DFT results

compound	symmetry	case	functional	surface energy [J/m^2]
Zr2Ti2BiSb	I4mm	(100) surface, 7.9 Å film	DFT (PBEsol)	1.69